With r2SCAN on r2SCAN+rVV10 geometries, we obtain for a freestanding (001)-oriented HfO₂ thin film 6 cation layers thick, cut from the ferroelectric orthorhombic Pca2_1 phase (polar axis c, with 2 HF taken up on each face per 26 Å² cell, faces named by its polarization as cut) (remark: not checked against measurements; the film left that phase as it relaxed, and what it became depends on the search) a slab energy in excess of the bulk crystal and free HF at 0 K, divided by the total area of both surfaces of -1.127 J/m² and an E_rel w.r.t. monoclinic P21/c bulk and HF(g) at 0 K of -245.4 meV per cation.
With HSE06 on r2SCAN+rVV10 geometries, we obtain for a free-standing (001) film of 6 cation layers cut from polar orthorhombic (Pca21) ZrO2 (polar axis c, at +3% biaxial strain, bare, faces named by its polarization as cut) (remark: not checked against measurements; the film left that phase as it relaxed, and what it became depends on the search) a slab excess energy over the equally strained bulk, divided by the combined area of both faces of 1.146 J/m², an energy relative to the unstrained bulk monoclinic (P21/c) phase of 481.1 meV per cation and a vacuum-level shift on going from the negatively to the positively polarised face of -0.01 eV.
With r2SCAN+rVV10, we obtain for a free-standing (112) slab of tetragonal (P42/nmc) Hf₀.₅Zr₀.₅O₂ with 8 cation layers (indexed on a 3.6 × 3.6 × 5.2 Å cell, Hf and Zr in alternate planes, with 1 × (O replaced by 2 Cl) on each face per 37 Å² cell) (remark: not checked against measurements; the film left that phase as it relaxed, and what it became depends on the search) a surface excess energy per unit area, averaged over the top and bottom surfaces and referenced to the crystal and free HCl and H₂O at 0 K of 0.545 J/m², a ΔE vs. bulk m-phase (P21/c) and free HCl and H₂O at 0 K of 250.9 meV per cation and an abs. face-to-face vacuum-level offset of 0.00 eV.